First-principles data

With MACE-MPA-0 (machine-learned potential), we obtain for neutral antisite Ti on the Si sublattice (Ti_Si) in TiGeSi2O8 (space group #71) (36-atom cell, from the pure elements) a formation enthalpy of -0.83 eV.